DFT results

## adsorbed CH3CH(CH3)NCHCHNC(CH2)CH3 on Al/Ni-terminated NiAl(110)
rev-vdW-DF2 results
remark: this method missed its lab check on binding energies
ΔG of adsorption at 200 °C and a pressure of 10 Pa, harmonic adsorbate model: -0.90 eV
ΔG of adsorption at 300 °C and a pressure of 10 Pa, harmonic adsorbate model: -0.56 eV
ΔG of adsorption at 400 °C and a pressure of 10 Pa, harmonic adsorbate model: -0.22 eV

## low-density amorphous InGaZnO4 (5.53 g/cm³), O atom (neighbours Zn at 1.93 Å (which has 3 O), Zn at 1.98 Å (4 O), Zn at 2.07 Å (5 O), In at 2.41 Å (6 O); 4.96 Å from the defect) at an O vacancy holding one H (charge 0; as H on metal; the missing O was bonded to 3 In and 1 Ga; nearest metals Ga at 1.9 Å, In at 2.6 Å, In at 2.6 Å, In at 3.2 Å and Ga at 3.2 Å)
HSE06 on r2SCAN geometries results
remark: not checked against measurements; a learned potential made the glass; this form is never the stable one in HSE06
A_iso(¹⁷O): -22.4 MHz
smallest-magnitude principal value of the ¹⁷O hyperfine tensor: -8.4 MHz
principal value of A(¹⁷O) with the second-largest magnitude: -8.7 MHz
principal value of A(¹⁷O) with the largest magnitude: -50.1 MHz